Simulation summary

Ta2HfSi2 in P4/mbm / SCAN+rVV10 / cell volume per atom 15.9 Å³/atom
Ca5LaN4 in C2/m, (100) surface, 7.6 Å film / r²SCAN+SOC / specific surface energy 0.64 J/m²